Calculated properties

With TM, we obtain for Si<sub>Sb</sub> (site 1 of 2) in Cd2 Cs1 Rb1 Sb2 [P4mm, No. 99] (1 in 8) a density of states within about 0.4 eV of the Fermi level of 0.259 states/eV per atom. With r2SCAN meta-GGA, we obtain for In<sub>Mn</sub> in Ga1 Ge1 Mn1 [P4/nmm, No. 129] (1 in 8) a density of states within about 0.4 eV of the Fermi level of 0.404 states/eV per atom, a spin polarisation near the Fermi level of -23.65 %, a net spin moment of the cell of 22.45 μB and a largest spin moment on one atom of 3.519 μB. Calculations on Al1 S9 Ti8 [Cc, No. 9] (middle pair) with r2SCAN meta-GGA yield a density of states within about 0.4 eV of the Fermi level of 0.371 states/eV per atom. Calculations on Ag<sub>Hf</sub><sup>0</sup> in Ag1 Hf1 Pt6 [P4/mmm, No. 123] (32-atom cell) with r2SCAN meta-GGA yield a density of states within about 0.4 eV of the Fermi level of 0.797 states/eV per atom. With HSE06 hybrid DFT, we obtain for W<sub>Nb</sub> (next to 4 C and 1 N) in C1 N1 Nb2 Zr2 [P4mm, No. 99] (1 in 8) a density of states within about 0.4 eV of the Fermi level of 0.424 states/eV per atom. Calculations on Cr<sub>Ti</sub> in Heusler TiCo<sub>2</sub>Al [Fm-3m, No. 225] (1 in 8) with r2SCAN meta-GGA yield a density of states within about 0.4 eV of the Fermi level of 0.362 states/eV per atom, a spin polarisation near the Fermi level of 81.37 %, a net spin moment of the cell of 10 μB and a largest spin moment on one atom of 2.308 μB. Calculations on Al1 As2 B3 P2 [P3m1, No. 156] with GFN1-xTB (tight binding) yield a density of states within about 0.4 eV of the Fermi level of 0.048 states/eV per atom. Calculations on Al3 Sc12 Zr1 [P4/mmm, No. 123] with rMS-RPBEl yield a density of states within about 0.4 eV of the Fermi level of 1.271 states/eV per atom.